## ordered Cs0.2Rb0.8I0.4Cl0.6 (Immm, No. 71)
r²SCAN+D3(BJ)-ATM results
remark: doubtful
hole effective mass (harmonic mean over directions): 1.532 m_0